Within DFT-r2SCAN, an extra Rh atom in amorphous HfSiO4 (charge -1, mean over cells' lowest sites) (remark: this method missed its lab check; a learned potential made the glass) is found to have a distance from Rh to its nearest atom of 2.03 Å. an added Rh atom in a-Al2O3 (for q = +3, averaged over cells with only the lowest-energy site of each counted) was studied in DFT-r2SCAN (remark: this method missed its lab check; a learned potential made the glass), where its distance from Rh to its nearest atom equals 1.96 Å. Substitutional Rh on the Ta site at the 1/2⟨111⟩ edge dislocation in cubic Ta (elemental tantalum) (Im-3m) (slip vector 1/2⟨111⟩ on (110), line sense along ⟨112⟩, one defect per 8.0 Å of dislocation length) was studied in DFT-PBEsol, where its distance from Rh to its nearest atom (at the core) equals 2.51 Å, its Löwdin charge of Rh (at the core) equals 0.25 e, its distance of its best site from the core's centre equals 1.2 Å and its excess Voronoi volume of its best site in the clean core equals -3.2 %.